First-principles data

## Sc5ZrN4 (C2/m), (100) surface
the study of adsorption in HSE06+D4 (starting from r2SCAN's structures) results
E_ads(O) from HSE06+D4: -4.06 eV

## Nb2AlC MAX phase (P6_3/mmc), (10-10) face
the study of adsorption in HSE06+D4 (starting from r2SCAN's structures) results
E_ads(O) from HSE06+D4: -2.25 eV

## PtGeSe (Pca21), (100) surface
the study of adsorption in HSE06+D4 (starting from r2SCAN+rVV10's structures) results
E_ads(O) from HSE06+D4: 1.43 eV
E_ads(S) from HSE06+D4: -0.68 eV
HSE06-D4 adsorption energy of O relative to that of S: 2.12 eV

## calcium tetraboride (CaB4) (Pnma), (210) face
the study of adsorption in HSE06+D4 (starting from r2SCAN's structures) results
E_ads(O) from HSE06+D4: -2.42 eV
E_ads(S) from HSE06+D4: -2.27 eV
HSE06-D4 adsorption energy of O relative to that of S: -0.151 eV

## Ca2CdN2 (I4/mmm), (110) surface
the study of adsorption in HSE06+D4 (starting from r2SCAN's structures) results
E_ads(O) from HSE06+D4: 1.17 eV

## Y3Ni6Ga2 (Im-3m), (110) face
the study of adsorption in HSE06+D4 (starting from r2SCAN's structures) results
E_ads(O) from HSE06+D4: -2.99 eV
E_ads(N) from HSE06+D4: -2.33 eV
HSE06-D4 adsorption energy of N relative to that of O: 0.67 eV

## CuAu-I ordered In0.5Ga0.5As (P-4m2), (112) face
the study of adsorption in HSE06+D4 (starting from r2SCAN+rVV10's structures) results
E_ads(O) from HSE06+D4: 1.03 eV
E_ads(S) from HSE06+D4: -0.08 eV
HSE06-D4 adsorption energy of O relative to that of S: 1.104 eV

## In2SnTe (I-42d), (110) surface
the study of adsorption in HSE06+D4 (starting from r2SCAN+rVV10's structures) results
E_ads(O) from HSE06+D4: 0.62 eV
E_ads(S) from HSE06+D4: -0.36 eV
HSE06-D4 adsorption energy of O relative to that of S: 0.985 eV

## CuCd2GaTe4 (I-42m), (102) surface
the study of adsorption in HSE06+D4 (starting from r2SCAN+rVV10's structures) results
E_ads(O) from HSE06+D4: 1.58 eV
E_ads(S) from HSE06+D4: 0.40 eV
HSE06-D4 adsorption energy of O relative to that of S: 1.183 eV

## Ga4Sb3As (I-42m), (102) surface
the study of adsorption in HSE06+D4 (starting from r2SCAN+rVV10's structures) results
E_ads(O) from HSE06+D4: 0.73 eV
E_ads(S) from HSE06+D4: -0.39 eV
HSE06-D4 adsorption energy of O relative to that of S: 1.114 eV

## TiCrC2 (P63/mmc), (10-10) surface
the study of adsorption in HSE06+D4 (starting from r2SCAN's structures) results
E_ads(O) from HSE06+D4: 0.13 eV

## W2B (I4/mcm), (001) surface
the study of adsorption in HSE06+D4 (starting from r2SCAN's structures) results
E_ads(O) from HSE06+D4: -2.01 eV